Ru(CH2CHCHCH2)(PhEt) adsorbed on Ru(0001) precovered with 7.5 NH per nm², 1.59 nm² cell, PhEt: ethylbenzene by r2SCAN+rVV10//rev-vdW-DF2 (remark: the same calculation in rev-vdW-DF2 missed its lab check on clean surfaces) -> adsorption energy (negative values indicate binding) -1.59 eV, adsorption energy penalty vs. the clean surface (positive = weaker binding) 2.33 eV
gas-phase addition MoO2(acac)2 + H2O → MoO(acac)2(OH)2, acac: acetylacetonate by transition-state theory with Eckart tunneling on PW6B95-D3(BJ)//ωB97X-D3(BJ) (remark: not checked against measurements; may be far slower at low pressure) -> log₁₀[k∞(100 °C)/(cm³ molec⁻¹ s⁻¹)] -30.1, log₁₀[k∞(200 °C)/(cm³ molec⁻¹ s⁻¹)] -26.8, log₁₀[k∞(300 °C)/(cm³ molec⁻¹ s⁻¹)] -24.6, log₁₀[k∞(400 °C)/(cm³ molec⁻¹ s⁻¹)] -23.0
C in Fd-3m, Cl on C's site, charge +1, no free-carrier scattering by HSE06 (partly with r2SCAN force constants) + T-matrix and Boltzmann transport (remark: the same calculation in r2SCAN missed its lab check on dopants that give free carriers; from a small supercell, whose images affect the defect strongly) -> defect density required to reduce the lattice thermal conductivity by 10% at 300 K 9.2e+17 cm^-3, defect density required to reduce the lattice thermal conductivity by 50% at 300 K 1.3e+19 cm^-3
the Σ5 (001) twist grain boundary in fcc Ir by RPBE (remark: the same calculation in r2SCAN missed its lab check) -> grain-boundary energy, γGB 1.241 J/m^2